Simulation summary

Compound; Method; Lattice dilation term of the bandgap temperature coefficient at 300 K [meV/K]; Thermal-expansion term of the zero-point band-gap renormalisation [meV]; Band gap shift at 300 K due to zero-point and thermal lattice expansion [meV]
chalcopyrite copper aluminum disulfide; r2SCAN; -0.15; -25; -48